Computed values

Compound  Symmetry  Method  Remark  Result
Sc$_{2}$TiZnN  P4/mmm  r2SCAN  -  volume 15.7 Å³/atom
Ag$_{2}$SbTe$_{2}$Se  Cmc2$_{1}$  r2SCAN+rVV10  -  elastic constant (C11) 25.2 GPa; elastic constant (C12) 19.6 GPa; elastic constant (C13) 11.8 GPa; elastic constant (C22) 30.4 GPa; elastic constant (C23) 14.3 GPa; elastic constant (C33) 33.7 GPa
Zn$_{2}$FeSbO$_{6}$  R3  r2SCAN+U  -  electrons per atom (filled shells, Zn 3d) 9.9; band centre from the valence band top (filled shells, Zn 3d) -4.29 eV; electrons per atom (filled shells, Fe 3d) 5.6; band centre from the valence band top (filled shells, Fe 3d) -5.77 eV; electrons per atom (filled shells, Sb 5s) 0.7; band centre from the valence band top (filled shells, Sb 5s) -8.26 eV
Sb(SeO$_{3}$)$_{2}$  R3  r2SCAN+rVV10  -  plasma frequency 1.86 eV; rms Fermi velocity 2.87 ×10⁵ m/s; resistivity times mean free path 42.0 ×10⁻¹⁶ Ω m²; lowest plasma frequency 0.75 eV; highest plasma frequency 2.22 eV; resistivity times mean free path along best axis 30.0 ×10⁻¹⁶ Ω m²
Hf6PtBi2  P-62m  r2SCAN  metallic, and in good metals electrons carry most of the heat  bulk over shear modulus 2.03; longitudinal sound speed 3.84 km/s; transverse sound speed 2.09 km/s; mean sound speed 2.34 km/s; Debye temperature 248 K; minimum lattice thermal conductivity 0.57 W/(m K)
La$_{3}$ZrSb$_{5}$  P6$_{3}$/mcm  r2SCAN+rVV10  -  absorption of a small sphere in water (400 to 700 nm) 13 μm²/μm³; absorption of a small sphere in water (700 to 1350 nm) 4.6 μm²/μm³
MgZrAgIn  Pmmm  r2SCAN  -  volume 20.6 Å³/atom
GdRhTe  F$\bar{4}$3m  r2SCAN  -  sizes of spin moments (with spin-orbit coupling, Gd) 7.02 μB; sizes of spin moments (with spin-orbit coupling, Rh) 0.16 μB; net spin moment (with spin-orbit coupling) 6.97 μB per formula unit
ZnCrTi(PO$_{4}$)$_{3}$  R3c  r2SCAN+U  -  site moments (Cr) 2.38 μB
CsAgMgS$_{2}$  Cmme  r2SCAN+rVV10  -  distance to the next valence band 0.65 eV
SnBiSb$_{2}$  R$\bar{3}$m  r2SCAN+rVV10  -  permittivity at 633 nm (ε1) -41; permittivity at 633 nm (ε2) 13
MnCuAu$_{6}$  C2/m  r2SCAN  -  energy of formation -0.12 eV/atom
CuBeAsO$_{4}$  I$\bar{4}$  r2SCAN  -  electrons per atom (filled shells, O 2p) 4.8; band centre from the valence band top (filled shells, O 2p) -5.93 eV
Rb$_{2}$Ti$_{2}$O$_{5}$  C2/m  r2SCAN  -  distance to the next valence band 0.07 eV
C$_{15}$H$_{16}$O$_{2}$  P2$_{1}$  r2SCAN+rVV10  -  nearest neighbours (C–H) 1.09 Å; nearest neighbours (C–O) 1.21 Å; nearest neighbours (C–C) 1.50 Å
C$_{7}$H$_{12}$N$_{4}$O$_{5}$  P2$_{1}$  r2SCAN+rVV10  -  distance to the next valence band 0.00 eV
Y4ZrP5  I4/mmm  r2SCAN  -  volume 21.9 Å³/atom
Y$_{3}$Co$_{2}$Al$_{3}$  Pnma  r2SCAN  -  energy of formation -0.36 eV/atom
K$_{2}$PbF$_{6}$  P$\bar{3}$m1  r2SCAN shifted to the HSE06 gap  -  onset of direct absorption at 1 per μm 5.75 eV; calculated onset above band gap 0.22 eV; onset of direct absorption at 10 per μm 6.06 eV; direct absorption at 589 nm 0.00 per μm; efficiency of an ideal solar cell 0.5 μm thick by direct absorption 0.0 %
Ga$_{2}$RuBr$_{8}$  C2/m  r2SCAN+rVV10  -  electron mass (at 11° from [101]) 0.70 m_e; electron mass (along b) 1.5 m_e; electron mass (at 28° from [10−1]) 3.4 m_e
Rb3Ba2RhO6  C2/m  r2SCAN  -  electrons per atom (filled shells, Rb 4p) 5.9; band centre from the valence band top (filled shells, Rb 4p) -11.46 eV; electrons per atom (filled shells, Ba 5p) 5.8; band centre from the valence band top (filled shells, Ba 5p) -11.75 eV; electrons per atom (filled shells, Rh 4d) 6.8; band centre from the valence band top (filled shells, Rh 4d) -3.96 eV
CuAgZnAl  P4mm  r2SCAN  -  mean Bader basin volume (Cu) 15.8 Å³; mean Bader basin volume (Ag) 18.9 Å³; mean Bader basin volume (Zn) 12.8 Å³; mean Bader basin volume (Al) 9.3 Å³
TeSe$_{5}$  C2  r2SCAN+rVV10  -  mean electron mass 0.20 m_e
Ca$_{2}$ZnCrN$_{4}$  Pmn2$_{1}$  r2SCAN  -  mean Bader basin volume (Ca) 12.4 Å³; mean Bader basin volume (Zn) 12.0 Å³; mean Bader basin volume (Cr) 7.7 Å³; mean Bader basin volume (N) 15.3 Å³
NaLaNb$_{4}$O$_{12}$  I4/mmm  r2SCAN  -  r2SCAN gap without the coupling 1.90 eV
PdCu$_{2}$Au  P4/mmm  r2SCAN  -  nearest neighbours (Cu–Au) 2.65 Å; nearest neighbours (Pd–Cu) 2.65 Å
MnCu8Zn6  R-3  r2SCAN  -  states at the Fermi level 0.29 per eV per atom
MgGa$_{5}$  P$\bar{6}$2m  r2SCAN  -  colour CIELAB (L*) 97; colour CIELAB (a*) 0.00; colour CIELAB (b*) 0.00; colour CIELAB (C*) 0.00
Ti6PtSn  Pm-3  r2SCAN  -  reflectance (450 nm) 49 %; reflectance (550 nm) 56 %; reflectance (633 nm) 66 %; reflectance (650 nm) 68 %
RbKZnH$_{4}$  Cmcm  r2SCAN  -  quadrupole coupling size (K) 1.40 MHz; highest NQR line (K) 0.707 MHz; field gradient Vzz (Zn) 1.10 ×10²¹ V/m²; field gradient's asymmetry (Zn) 0.34; quadrupole coupling size (Zn) 3.25 MHz; highest NQR line (Zn) 0.954 MHz
Sc$_{2}$Ni$_{3}$Ga  P6$_{3}$/mmc  r2SCAN  -  field gradient Vzz (Sc) -0.09 ×10²¹ V/m²; field gradient's asymmetry (Sc) 0.00; quadrupole coupling size (Sc) 0.477 MHz; highest NQR line (Sc) 0.102 MHz; field gradient Vzz (Ni) -2.11 ×10²¹ V/m²; field gradient's asymmetry (Ni) 0.48
NiGeSbO$_{6}$  P$\bar{3}$1c  r2SCAN+U  -  quadrupole coupling size (Ge) 18.2 MHz; highest NQR line (Ge) 2.94 MHz; field gradient Vzz (Sb) 7.71 ×10²¹ V/m²; field gradient's asymmetry (Sb) 0.96; quadrupole coupling size (Sb) 101 MHz; highest NQR line (Sb) 27.0 MHz